Simulation summary

formula, symmetry, theory, result
Pt3Cu8, C2/m, r2SCAN, states at the Fermi level per eV per atom of its element (Pt 5d) 0.30; states at the Fermi level per eV per atom of its element (Cu 3d) 0.12
orthorhombic Sr₂LiSi₃, No. 70, r2SCAN, states at the Fermi level per eV per atom of its element (Sr 4d) 0.083; states at the Fermi level per eV per atom of its element (Si 3p) 0.080
rhombohedral SnZr₂P, No. 160, r2SCAN, states at the Fermi level per eV per atom of its element (Zr 4d) 0.70; states at the Fermi level per eV per atom of its element (Sn 5s) 0.009; states at the Fermi level per eV per atom of its element (Sn 5p) 0.31; states at the Fermi level per eV per atom of its element (P 3p) 0.041
orthorhombic Pd₃Ni₃Sc₂, No. 47, r2SCAN, states at the Fermi level per eV per atom of its element (Sc 3d) 0.31; states at the Fermi level per eV per atom of its element (Ni 3d) 1.20; states at the Fermi level per eV per atom of its element (Pd 4d) 0.36
Pt12In3Al, P4/mmm, r2SCAN, states at the Fermi level per eV per atom of its element (Pt 5d) 0.86; states at the Fermi level per eV per atom of its element (In 5s) 0.16; states at the Fermi level per eV per atom of its element (In 5p) 0.10; states at the Fermi level per eV per atom of its element (Al 3p) 0.11
trigonal Sn₃AlIn₂Au₄, No. 156, r2SCAN, states at the Fermi level per eV per atom of its element (Au 5d) 0.086; states at the Fermi level per eV per atom of its element (In 5s) 0.11; states at the Fermi level per eV per atom of its element (In 5p) 0.26; states at the Fermi level per eV per atom of its element (Al 3p) 0.27; states at the Fermi level per eV per atom of its element (Sn 5s) 0.094; states at the Fermi level per eV per atom of its element (Sn 5p) 0.35
Nb10Si3B3, Fmm2, r2SCAN, states at the Fermi level per eV per atom of its element (Nb 4d) 0.33; states at the Fermi level per eV per atom of its element (Si 3p) 0.042; states at the Fermi level per eV per atom of its element (B 2p) 0.065
tetragonal Al₂GaSc₅, No. 140, r2SCAN, states at the Fermi level per eV per atom of its element (Sc 3d) 1.04; states at the Fermi level per eV per atom of its element (Ga 4s) 0.006; states at the Fermi level per eV per atom of its element (Ga 4p) 0.57; states at the Fermi level per eV per atom of its element (Al 3p) 0.38
monoclinic Pd₈Fe₂Te, No. 12, r2SCAN, states at the Fermi level per eV per atom of its element (Fe 3d) 0.89; states at the Fermi level per eV per atom of its element (Pd 4d) 0.37; states at the Fermi level per eV per atom of its element (Te 5s) 0.089; states at the Fermi level per eV per atom of its element (Te 5p) 0.54
monoclinic AuY₆Te₅, No. 12, r2SCAN+rVV10, states at the Fermi level per eV per atom of its element (Y 4d) 0.42; states at the Fermi level per eV per atom of its element (Au 5d) 0.089; states at the Fermi level per eV per atom of its element (Te 5s) 0.003; states at the Fermi level per eV per atom of its element (Te 5p) 0.050
orthorhombic NiCoP₂, No. 26, r2SCAN, states at the Fermi level per eV per atom of its element (Co 3d) 0.72; states at the Fermi level per eV per atom of its element (Ni 3d) 0.40; states at the Fermi level per eV per atom of its element (P 3p) 0.28
rhombohedral CoMn₃Ta₂, No. 166, r2SCAN, states at the Fermi level per eV per atom of its element (Ta 5d) 0.46; states at the Fermi level per eV per atom of its element (Mn 3d) 0.37; states at the Fermi level per eV per atom of its element (Co 3d) 0.29
monoclinic Ir₆CoB₃, No. 11, r2SCAN, states at the Fermi level per eV per atom of its element (Co 3d) 0.57; states at the Fermi level per eV per atom of its element (Ir 5d) 0.52; states at the Fermi level per eV per atom of its element (B 2p) 0.075
RhBi4, P4/nbm, r2SCAN+rVV10, states at the Fermi level per eV per atom of its element (Rh 4d) 0.54; states at the Fermi level per eV per atom of its element (Bi 6s) 0.057; states at the Fermi level per eV per atom of its element (Bi 6p) 0.47
tetragonal Sn₄SbSe₃, No. 139, r2SCAN+rVV10, states at the Fermi level per eV per atom of its element (Sn 5s) 0.13; states at the Fermi level per eV per atom of its element (Sn 5p) 0.19; states at the Fermi level per eV per atom of its element (Sb 5s) 0.057; states at the Fermi level per eV per atom of its element (Sb 5p) 0.63; states at the Fermi level per eV per atom of its element (Se 4p) 0.14
Zr4RhPd, P4/mmm, r2SCAN, states at the Fermi level per eV per atom of its element (Zr 4d) 0.69; states at the Fermi level per eV per atom of its element (Rh 4d) 0.68; states at the Fermi level per eV per atom of its element (Pd 4d) 0.27
Sn5Sb4Te, Immm, r2SCAN+rVV10, states at the Fermi level per eV per atom of its element (Sn 5s) 0.13; states at the Fermi level per eV per atom of its element (Sn 5p) 0.24; states at the Fermi level per eV per atom of its element (Sb 5s) 0.029; states at the Fermi level per eV per atom of its element (Sb 5p) 0.38; states at the Fermi level per eV per atom of its element (Te 5s) 0.018; states at the Fermi level per eV per atom of its element (Te 5p) 0.29
Ca5Pt2, C2/c, r2SCAN, states at the Fermi level per eV per atom of its element (Ca 3d) 0.40; states at the Fermi level per eV per atom of its element (Pt 5d) 0.088
trigonal Ga₂MoTa₃C₂, No. 156, r2SCAN, states at the Fermi level per eV per atom of its element (Ta 5d) 0.55; states at the Fermi level per eV per atom of its element (Mo 4d) 0.79; states at the Fermi level per eV per atom of its element (Ga 4s) 0.049; states at the Fermi level per eV per atom of its element (Ga 4p) 0.14; states at the Fermi level per eV per atom of its element (C 2p) 0.095
cubic Al₂RhCr, No. 225, r2SCAN, states at the Fermi level per eV per atom of its element (Cr 3d) 0.52; states at the Fermi level per eV per atom of its element (Rh 4d) 0.39; states at the Fermi level per eV per atom of its element (Al 3p) 0.13
hexagonal CuLaSb, No. 187, r2SCAN, states at the Fermi level per eV per atom of its element (La 5d) 1.59; states at the Fermi level per eV per atom of its element (La 4f) 0.075; states at the Fermi level per eV per atom of its element (Cu 3d) 0.11; states at the Fermi level per eV per atom of its element (Sb 5s) 0.007; states at the Fermi level per eV per atom of its element (Sb 5p) 0.092
cubic ScCu₃Ba₄O₉, No. 223, r2SCAN, states at the Fermi level per eV per atom of its element (Ba 5d) 0.006; states at the Fermi level per eV per atom of its element (Cu 3d) 0.23; states at the Fermi level per eV per atom of its element (Sc 3d) 0.034; states at the Fermi level per eV per atom of its element (O 2p) 0.084
orthorhombic lanthanum monogermanide (LaGe), No. 63, r2SCAN, states at the Fermi level per eV per atom of its element (La 5d) 0.85; states at the Fermi level per eV per atom of its element (La 4f) 0.076; states at the Fermi level per eV per atom of its element (Ge 4s) 0.012; states at the Fermi level per eV per atom of its element (Ge 4p) 0.23
orthorhombic Ni₅CrO₁₀B₂, No. 26, r2SCAN+U, states at the Fermi level per eV per atom of its element (Ni 3d) 0.038; states at the Fermi level per eV per atom of its element (Cr 3d) 0.027; states at the Fermi level per eV per atom of its element (B 2p) 0.001; states at the Fermi level per eV per atom of its element (O 2p) 0.036
cubic RhCoZrSc, No. 216, r2SCAN, states at the Fermi level per eV per atom of its element (Sc 3d) 0.25; states at the Fermi level per eV per atom of its element (Zr 4d) 0.53; states at the Fermi level per eV per atom of its element (Co 3d) 0.14; states at the Fermi level per eV per atom of its element (Rh 4d) 0.18
orthorhombic AuCuLa₂, No. 38, r2SCAN, states at the Fermi level per eV per atom of its element (La 5d) 0.87; states at the Fermi level per eV per atom of its element (La 4f) 0.092; states at the Fermi level per eV per atom of its element (Cu 3d) 0.060; states at the Fermi level per eV per atom of its element (Au 5d) 0.045
KAmSe4, P4/nbm, r2SCAN+rVV10, states at the Fermi level per eV per atom of its element (Am 6d) 0.081; states at the Fermi level per eV per atom of its element (Am 5f) 1.27; states at the Fermi level per eV per atom of its element (Se 4p) 0.14
cubic Rh₃GdC, No. 221, r2SCAN, states at the Fermi level per eV per atom of its element (Gd 5d) 0.015; states at the Fermi level per eV per atom of its element (Gd 4f) 0.001; states at the Fermi level per eV per atom of its element (Rh 4d) 0.13; states at the Fermi level per eV per atom of its element (C 2p) 0.061
cubic RhRuMgPu, No. 216, r2SCAN, states at the Fermi level per eV per atom of its element (Pu 6d) 0.35; states at the Fermi level per eV per atom of its element (Pu 5f) 3.34; states at the Fermi level per eV per atom of its element (Ru 4d) 0.65; states at the Fermi level per eV per atom of its element (Rh 4d) 0.44
BiU2N2, I4/mmm, r2SCAN, states at the Fermi level per eV per atom of its element (Bi 6s) 0.006; states at the Fermi level per eV per atom of its element (Bi 6p) 0.33; states at the Fermi level per eV per atom of its element (U 6d) 0.13; states at the Fermi level per eV per atom of its element (U 5f) 1.12; states at the Fermi level per eV per atom of its element (N 2p) 0.026
tetragonal BiIn₂Ag₉, No. 123, r2SCAN, states at the Fermi level per eV per atom of its element (Ag 4d) 0.044; states at the Fermi level per eV per atom of its element (In 5s) 0.097; states at the Fermi level per eV per atom of its element (In 5p) 0.54; states at the Fermi level per eV per atom of its element (Bi 6s) 0.029; states at the Fermi level per eV per atom of its element (Bi 6p) 0.52
orthorhombic Ru₃NiHf₄, No. 47, r2SCAN, states at the Fermi level per eV per atom of its element (Hf 5d) 0.28; states at the Fermi level per eV per atom of its element (Ni 3d) 0.36; states at the Fermi level per eV per atom of its element (Ru 4d) 0.15